| formula | symmetry | system | theory | energy of substitution [eV] |
|---|---|---|---|---|
| Li3TaO4 | P2/c | N substituting for O (5-fold site), 1 in 16 | DFT (PBEsol) | 5.43 |